DFT results

## wurtzite GaN, Mg replacing Ga (Mg_Ga)
HSE06 hybrid DFT results
remark: may be too deep; the host's gap may be too narrow; not checked against measurements
transition level above valence band (0/-1): 0.33 eV
transition level below conduction band (0/-1): 2.88 eV
measured: GaN (P63mc): defect level above the valence band = 170 meV, or 0.17 eV (for Mg, acceptor, ion-implanted), defect level below the conduction band = 0.355 eV (for Mg, trap from generic Mg-related defect, not the shallow acceptor)

## dissociative (e,2e) ionization of gas-phase Ru(CO) to CO⁺ and neutral Ru
B2GP-PLYP-D3(BJ)//ωB97X-D3(BJ) results
remark: not checked against measurements; an atom's spin-orbit lowering may be too small
thermochemical threshold energy at 0 K: 16.20 eV